DFT results

crystal  symmetry  case  theory  remark  max. site magnetic moment [μB]
intermetallic Al2Sc  Fd-3m  freestanding 0.69-nm-thick (100)-oriented thin film, 7 atomic planes, top and bottom surfaces terminated by aluminum  PBEsol on rescaled r2SCAN geometries  the relaxation wasn't fully converged; functionals differ widely on its moments  0.00